Calculated properties

| compound | system | theory | mag. moment on the Ge (atomic spheres, 9.8 fs) [μ_B] | mag. moment on the Ge (atomic spheres, 21.07 fs) [μ_B] | mag. moment on the Ge (atomic spheres, 33.42 fs) [μ_B] | mag. moment on the Ge (atomic spheres, 46.62 fs) [μ_B] | mag. moment on the Ge (atomic spheres, 59.82 fs) [μ_B] | mag. moment on the Ge (atomic spheres, 73.02 fs) [μ_B] |
|---|---|---|---|---|---|---|---|---|
| Ge(100)-(2×1) surface with all dimers doubly occupied by H (one per dimer atom) | recoil ejection of Ge from the surface, single MD trajectory, 10.96 eV outward normal recoil of Ge (4 Ge-Ge surface bonds, depth 2.72 Å below the top atom), cell area 1.28 nm², 0 K | r2SCAN molecular dynamics | 0.00 | 0.00 | 0.00 | 0.00 | 0.02 | 0.02 |